Task: estimate the HSE06 on r2SCAN geometries result for an O atom (bonded to 3 Ga; 2.78 Å from the defect) at interstitial H (charge -1; as a hydroxyl; nearest metals Ga at 2.4 Å, Ga at 2.4 Å, Zn at 2.6 Å, Zn at 3.1 Å and Zn at 3.1 Å) in glassy InGaZnO4 (remark: such values missed their lab check; a learned potential made the glass; metals trap two of the electrons, and in HSE06 such forms are almost never as stable as charge +1; includes a lasting rearrangement of the glass).
Answer: ¹⁷O quadrupolar coupling constant C_Q 6.39 MHz

Task: estimate the ωB97X-D3(BJ) result for the pre-reaction complex of the gas-phase protolysis RhCl(PF3)2 + CH3OH → Rh(CH3O)(PF3)2 + HCl (calculated as a singlet).
Answer: H-Cl bond distance (bond that forms during the reaction) 2.36 angstrom and MBO of the H–Cl bond that forms in the reaction 0.08

Q: What does r2SCAN+rVV10 give for SiMe2(NMe2)2 adsorbed on bare W(110) (coverage 0.88 per nm², intact) (remark: this method missed its lab check; at best metastable, as a reacted form is lower in r2SCAN+rVV10)?
A: The electronic adsorption energy ΔE_ads, exothermic negative is -1.94 eV.

Task: estimate the r2SCAN+rVV10 result for the reaction SiMe2(nOct)(NMe2) → SiMe2(nOct)* + NMe2* (SiMe2(nOct)(NMe2) = (dimethylamino)dimethyl(octyl)silane) on Mo(110) (clean surface) (supercell area of 1.54 nm²) (remark: crowded by its periodic images).
Answer: partial charge of the reacting Si atom at the transition state from Bader analysis 2.15 e and partial charge of the reacting N atom at the transition state from Bader analysis -1.27 e

Q: What does r2SCAN + defect scattering theory give for Cl on Al's site in Ni5Al3 (Cmmm) (the 4j Al site, with the a axis shorter than b) (remark: not checked against measurements)?
A: The direction-averaged residual resistivity per atomic percent in the dilute limit is 36.2 μΩ cm per at.%, the Δρ0,a/c in the dilute limit is 28.4 μΩ cm per at.%, the b-axis residual resistivity per atomic percent in the dilute limit is 52.3 μΩ cm per at.% and the c-axis residual resistivity per atomic percent in the dilute limit is 28.1 μΩ cm per at.%.

Q: What does HSE06 hybrid DFT give for a substitutional Al impurity at the Hf site adjacent to H in an interstitial position in monoclinic HfO2 (P2_1/c) (charge +1, spin 1/2, about C1 symmetry, nucleus: O with 3 Hf at 2.05 to 2.15 Å, 2.61 Å from the atom with the most spin) (remark: a lower, rearranged state exists)?
A: The ¹⁷O HFC principal value Aii (lowest in magnitude) is 1.12 MHz, the ¹⁷O principal hyperfine coupling constant (middle by magnitude) is 1.47 MHz, the ¹⁷O principal hyperfine coupling constant (largest in magnitude) is -40.8 MHz and the core spin-polarisation contribution to A_iso(¹⁷O) is 11.8 MHz.

Task: estimate the HSE06 ΔSCF on r2SCAN+rVV10 geometries result for a C atom (in C7H11HfN; bonded to H, 2 C and Hf; one of 5 alike) of the adsorbed product of the step O-H* + O-Hf(C5H5)(NMe2)2* → (O)2Hf(C5H5)(NMe2)* + HNMe2 (earlier: HfCp(NMe2)3 binds at O-H and loses NMe2 as HNMe2) on amorphous SiO2 surface with OH at an areal density of 4.1 nm⁻² (0.69 nm⁻² coverage) (remark: not checked against measurements; one small patch, and a learned potential made the glass; the surface is metastable, as it has a lower form; the product may have lower forms).
Answer: C 1s chemical shift ΔEb against C with H, 2 C and Hf neighbours in HfCp(NMe2)3 vapour 0.83 eV

Task: estimate the r2SCAN+rVV10//rev-vdW-DF2 result for Ir(CO)3(a) → Ir(CO)2(a) + CO(a) on the iridium (211) surface (remark: this method puts whole depositions too far uphill).
Answer: energy change of the surface reaction, each species adsorbed on its own -0.73 eV

Q: What does HSE06 (partly with r2SCAN force constants) + T-matrix give for Ni in an interstitial position in 4H-SiC (P6_3mc) (neutral defect in the 4H polytype) (remark: not checked against measurements; from a small supercell, whose images affect the defect strongly)?
A: The ν_res for phonon scattering is 4.9 THz.

Q: What does r2SCAN-D4/SMD//B3LYP-D4 give for Si-O scission by H3PO4 (aqueous, HSQ cluster model SiH3-OSiH3) (adduct-free direct pathway, 1 M etchant, 3 added explicit waters) (remark: this method missed its lab check)?
A: The reactant-complex free energy at 25 °C, referenced to the free reactants is 30.8 kJ/mol, the Gibbs free energy of the transition state (Si–O formation, Si–O cleavage and 3 H transfers) relative to the separated reactants at 25 °C is 52.3 kJ/mol and the ΔG of the product complex vs. separated reactants (25 °C) is 19.9 kJ/mol.

Q: What does transition-state theory on ωB97M-V//r2SCAN+rVV10 give for the reaction O-H* + MoO2Cl2 → O-MoO2Cl* + HCl at a full inhibitor layer of (dimethylamino)trimethylsilane (bound by SiMe3(NMe2) + H* → SiC3H9* + C2H7N; 3.4 per nm²), less one molecule per cell, on a-TiO2 slab with 4.1 surface OH per nm² (lateral cell area 1.46 nm², under 10 Pa of gas) (remark: not checked against measurements; one patch of a glass that a learned potential made; with estimated vibrations)?
A: The Arrhenius activation energy of the surface reaction starting from the adsorbed state at 400 °C is 0.79 eV, the common logarithm of the forward reaction rate coefficient (per second, from the adsorbed state) at 400 °C is 7.3, the log10 of the reverse rate constant in s⁻¹ at 400 °C is 8.4 and the log10 of the reaction probability at 400 °C is -4.6.

Task: estimate the scalar-relativistic CCSD(T) result for a pair of neutral N and Ir atoms in vacuum (lowest-energy electronic solution found, vs. two non-interacting atoms) (remark: not checked against measurements; lacks spin-orbit coupling, which matters here).
Answer: interaction energy at a separation of 0.8 Å 134.4 eV, interaction energy at a separation of 0.9 Å 73.33 eV, interaction energy at a separation of 1 Å 38.63 eV, interaction energy at a separation of 1.1 Å 18.44 eV, interaction energy at a separation of 1.2 Å 6.630 eV and interaction energy at a separation of 1.3 Å -0.109 eV

Q: What does LDA on r2SCAN+rVV10 geometries give for a short-circuited W(110)/HfO2(001)/W(110) capacitor with a polar Pca2_1 film (body-centred cubic W strained onto a film of 8 cation planes, atomically abrupt contacts, single-domain state, zero of polarisation at cubic fluorite) (remark: the same calculation in HSE06 missed its lab check)?
A: The EC − EF at the interface that the polarisation points away from is 1.59 eV, the electron barrier Φe at the interface with positive bound polarization charge is 1.83 eV, the Φp (P pointing away from the interface) is 2.74 eV and the EF − EV at the interface that the polarisation points towards is 2.49 eV.

Q: What does ωB97X-D3(BJ) give for gaseous MoMeCl3⁻ (quartet, anion of: trichloro(methyl)molybdenum)?
A: The minimum Cl atomic spin population (Hirshfeld) is 0.12 and the maximum Hirshfeld net spin (α − β) at any one chlorine centre is 0.13.

Q: What does optB86b-vdW give for an antiparallel bilayer of PtSe2 on HfS2 midway between AbC AcB and AbC BaC stacking (sites lettered from the bottom, anions in capitals, strained to a common lattice) (remark: not checked against measurements; sensitive to the choice of valence shells)?
A: The ΔE vs. AbC AcB stacking is 20.80 meV per unit cell and the interlayer separation measured between the facing planes of atoms is 3.151 angstrom.

Q: What does ωB97M-V/SMD//B3LYP-D4 give for the first transition state in the aqueous cleavage of the Si-N bond of Si(OSi(OH)3)(OH)2-NHSiH3 (a cluster model of nitride with silica on it) by water (3 further explicit waters, in pure water, associative path; at this point: Si-O forms)?
A: The Si(central)–N(leaving) Wiberg index is 0.52, the IAO net charge q(Si) of the central atom is 1.88 e, the IAO charge on the leaving N is -0.95 e and the Wiberg bond index (WBI) for the incipient Si–O bond is 0.20.

Task: estimate the rev-vdW-DF2 result for CH3NH2* → CH2NH2* + H* on Si-terminated HfSi(210) (b < c < a) (remark: not checked against measurements).
Answer: energy change of the surface reaction, each species adsorbed on its own 0.70 eV

Q: What does r2SCAN-D4//ωB97X-D3(BJ) give for the gas-phase dissociative ionization e⁻ + Al(OH) → Al⁺ + OH + 2 e⁻ (remark: not checked against measurements)?
A: The 0 K thermochemical threshold energy is 11.61 eV.

Task: estimate the r2SCAN with semicore states result for a Zn atom (bonded to 4 O at 1.89 to 2.06 Å) in amorphous oxide of Ga and Zn in the atomic ratio 1:5 (quenched sample no. 1, free of defects) (remark: such values missed their lab check; a learned potential made the glass).
Answer: ⁶⁷Zn C_Q -27.3 MHz

Task: estimate the HSE06+D3(BJ)//r2SCAN+rVV10 result for a 6-atom Ti cluster on bare Si(100), with buckled dimers (p(2×2)) (unreacted with the surface) (remark: the same calculation in r2SCAN+rVV10 missed its lab check; an atom lies within the surface; a larger cell may hold a lower, longer shape; rests on an intact structure that is metastable against reacting with the surface; the program warned about an electronic state; the flat form isn't level).
Answer: energy of the heaped or upright form less the flat-lying form 0.98 eV

Task: estimate the ωB97M-V//ωB97X-D3(BJ) result for the gas-phase dissociation BMe3(PH3) → BMe2(PH3) + CH3 (remark: not checked against measurements).
Answer: BDE(0 K) 3.60 eV

Task: estimate the HSE06 hybrid DFT result for 25 cation% Zr-substituted m-phase HfO2 (P21/c) with sequential dopant filling of contiguous cation layers stacked along the a direction of the polar phase (no applied stress or strain, modeled with a Hf24Zr8O64 cell).
Answer: average clamped static dielectric constant 17.5, lowest principal static κ at fixed strain 14.7, middle eigenvalue of the static dielectric tensor at fixed strain 18.0 and maximum principal static dielectric constant, strain-clamped 19.8

Q: What does LAK on r2SCAN geometries give for a Ga atom (bonded to 4 O; 3.60 Å from the defect) at an O vacancy holding one H (charge -1; as H on metal; the missing O was bonded to 3 Ga; nearest metals Ga at 1.7 Å, Ga at 1.9 Å, Ga at 2.2 Å, Ga at 2.7 Å and Ga at 3.2 Å) in glassy Ga2O3 (remark: such values missed their lab check; a learned potential made the glass; metals trap two of the electrons, and in HSE06 such forms are almost never as stable as charge +1)?
A: The ⁷¹Ga quadrupole coupling constant (C_Q) is 4.1 MHz.

Q: What does ωB97M-V/SMD//B3LYP-D4 give for the aqueous cleavage of the Si-N bond of Si(NHSiH3)(OSiH3)(OH)-NHSiH3 (a cluster model of silicon oxynitride) by acid hydrolysis with H3O⁺ (3 further explicit waters, etchant at 1 mol/L, associative path) (remark: this method missed its lab check)?
A: The reactant-complex free energy at 25 °C, referenced to the free reactants is 25.9 kJ/mol, the ΔG‡(TS1) vs. separated reactants (Si–O formation, 25 °C) is 45.9 kJ/mol, the relative free energy ΔG of the adduct IM1 at 25 °C (separated reactants taken as zero) is 31.5 kJ/mol, the relative Gibbs energy of the adduct INT2 (25 °C, separated reactants as zero) is 51.1 kJ/mol, the Gibbs energy ΔG at 25 °C of the third intermediate (an adduct) referenced to infinitely separated reactants is 0.4 kJ/mol and the G_rel of the 4th TS (Si–N bond-breaking step, 25 °C, separated reactants as reference) is 22.3 kJ/mol.